Calculated properties

Q: What does r²SCAN give for Ba2CdSeO6 (Fm-3m)?
A: The E<sub>f</sub> is -1.95 eV atom⁻¹.

Task: estimate the PBEsol+D3(BJ) result for MgCaTe<sub>2</sub> (P4/mmm).
Answer: E<sub>f</sub> -1.21 eV atom⁻¹

Task: estimate the GGA-PBEsol result for Al<sub>3</sub>BP<sub>3</sub>Sb (P3m1) (P = 2 GPa) (remark: without LO-TO splitting).
Answer: highest optical phonon frequency at Γ 537 cm⁻¹

Q: What does GGA-PBEsol give for KNa<sub>2</sub>P (Pmmn) (under biaxial strain of -0.75% in the (001) plane)?
A: The cell volume per atom is 27.4 Å³/atom.

Task: estimate the PBEsol+SOC result for TiPdNiAu (I-4m2).
Answer: D(E) averaged from about 0.2 eV below to about 0.2 eV above E<sub>F</sub> 0.419 states/eV per atom

Task: estimate the AM05 result for La<sub>3</sub>Ga<sub>2</sub> (I4/mmm) (in the unit cell of La<sub>3</sub>Cd<sub>2</sub>).
Answer: D(E) averaged from about 0.2 eV below to about 0.2 eV above E<sub>F</sub> 1.304 states/eV per atom

Task: estimate the optPBE-vdW result for BaPdZnSi (R3m).
Answer: D(E) averaged from about 0.4 eV below to about 0.4 eV above E<sub>F</sub> 0.576 states/eV per atom

Task: estimate the r²SCAN result for In<sub>4</sub>AlSb<sub>2</sub>P<sub>3</sub> (Cm).
Answer: crystallographic density D<sub>x</sub> 4.879 g/cc, average nearest-neighbor distance ⟨d<sub>NN</sub>⟩ 2.545 Å, cell parameter a 22.20 Å, b 4.311 Å, unit cell dimension c 6.080 Å and β (conventional cell) 105.7 degrees